First-principles data

compound, method, energy relative to the 2H phase [meV per atom]
3R-MoTe2, r²SCAN+rVV10+SOC, 3.79